r2SCAN gives KCuO (space group No. 139) ((001) in-plane biaxial strain of -1.5%) a lowest zone-center optical phonon frequency (negative if imaginary) of 57.62 1/cm.

BLYP predicts that MgHgTe$_2$ (space group No. 115) ((001) in-plane biaxial strain of -1%) (remark: without LO-TO splitting) has a highest-frequency Γ mode without LO–TO splitting of 244 1/cm.

PET-MAD-S 1.6 (machine-learned potential) gives YScCu$_2$ (space group No. 123) a bulk modulus of 76 GPa.

evGW0@PBEsol gives Ga$_2$AlSb$_3$ (space group No. 20) a computed direct gap E$_g$,dir of 1.187 eV.

SevenNet-l3i5 (machine-learned potential) predicts that Na$_2$LaBiS$_4$ (space group No. 10) has a lowest zone-center optical phonon frequency (negative if imaginary) of 38.79 1/cm.

r2SCAN predicts that BaNiZnAs$_2$ (space group No. 119) has an electrical resistivity at 300 K of 56.1 uOhm cm.

TASK gives Be$_4$CdS$_5$ (space group No. 119) an electron band mass of 0.44 m_e.

RPA@r2SCAN gives Ti$_5$Ru (space group No. 65) an E$_f$ of -0.22 eV/atom.

SOGGA predicts that In$_4$GaAs$_3$Sb$_2$ (space group No. 160) ((11-20) in-plane biaxial strain of +0.5%) (remark: without LO-TO splitting) has a highest-frequency Γ mode without LO–TO splitting of 217 1/cm.

PET-OMAD-S (machine-learned potential) gives Nb$_2$V$_3$Al (space group No. 166) a cell volume per atom of 14.9 Å3/atom.

LDA predicts that TaMoN (space group No. 129) has an E$_f$ of -1.05 eV/atom.

r2SCAN predicts that K5H4F (space group R-3m) has a lowest zone-center optical phonon frequency (negative if imaginary) of 51.45 1/cm.

HSE06 predicts that Ti$_2$NbAl$_2$ (space group No. 38) has a computed energy band gap of 0.00 eV.

HSE12+SOC predicts that CaGaSi (space group No. 47) has a computed energy band gap of 0.00 eV. When CaGaSi (phase not stated) is measured, the band gap is 0 eV (a metal, no gap).

HSE06 gives Y2Sc3In2N7 (space group R3m) a computed energy band gap of 1.67 eV.

mBEEF predicts that NiRhAl$_3$ (space group No. 63) has a cell volume per atom of 13.0 Å3/atom.